DFT results

r²SCAN gives InSi32Sb8 (R-3m) a bulk modulus of 33 GPa.
r²SCAN+rVV10 gives Ga2AlF7 (gallium aluminum fluoride) (#63) a bulk modulus of 67 GPa.
r²SCAN+rVV10 predicts that Y3ThN4 (yttrium thorium nitride) (#166) has a bulk modulus of 171 GPa.
r²SCAN+rVV10 gives SrCN2 (Pa-3) a bulk modulus of 61 GPa.
r²SCAN+rVV10 gives MgAl2Sb2Te (Imm2) a bulk modulus of 49 GPa.
r²SCAN+rVV10 predicts that As3Ba2La3S2 (#139) has a bulk modulus of 60 GPa.
r²SCAN+rVV10 gives KTlTe2 (potassium thallium telluride) (#140) a bulk modulus of 21 GPa.
r²SCAN gives rubidium aluminate (#227) a bulk modulus of 101 GPa.
r²SCAN+rVV10 gives Ca3Cl2Cu3LaO6 (#107) a bulk modulus of 100 GPa.
r²SCAN+rVV10 gives TlTaO3 (thallium tantalum oxide) (#221) a bulk modulus of 214 GPa.
r²SCAN+rVV10 gives lead monoxide (#39) a bulk modulus of 31 GPa. Measurements on PbO (massicot (β-PbO), Pbcm) find a bulk modulus of 23 GPa (298 K, isothermal).
r²SCAN gives Al7LiN6O2 (#55) a bulk modulus of 172 GPa.
r²SCAN gives PtCu8 (P-3m1) a bulk modulus of 176 GPa.
r²SCAN+rVV10 predicts that dizirconium silicide (#140) has a bulk modulus of 134 GPa.
r²SCAN gives CLa3Sb (#127) a bulk modulus of 67 GPa.
r²SCAN predicts that B6Ba2O6S6Sn (#148) has a bulk modulus of 30 GPa.
GGA-PBEsol predicts that Y4Cd3F18 (yttrium cadmium fluoride) (#217) has a bulk modulus of 79 GPa.
r²SCAN+U gives Na3Al2V3O12 (sodium aluminum vanadium oxide) (#230) a bulk modulus of 109 GPa.
r²SCAN predicts that LiMn2Si2Te6 (#146) has a bulk modulus of 34 GPa.
r²SCAN+U+rVV10 gives Y3CuO6 (yttrium copper oxide) (#2) a bulk modulus of 154 GPa.
r²SCAN gives Mn2Pt2SbSe (P-4m2) a bulk modulus of 112 GPa.
r²SCAN predicts that ordered Rb0.5Li0.5NbO2 (#164) has a bulk modulus of 156 GPa.
r²SCAN+rVV10 predicts that La2Cu2Te3Se (P21) has a bulk modulus of 54 GPa.
r²SCAN+rVV10 gives Cs2AgAsTe4 (Fddd) a bulk modulus of 12 GPa.